DFT results

DFT-r2SCAN run on 4H-SiC, pair made of a substitutional S impurity at the C site and a F interstitial (S_{C}–F_{i}), 4H host, defect with charge 0 and Cs point-group symmetry finished: average distance between the defect F atom and 3 neighboring Si atoms = 1.920 Å, net μ_spin = 1 μB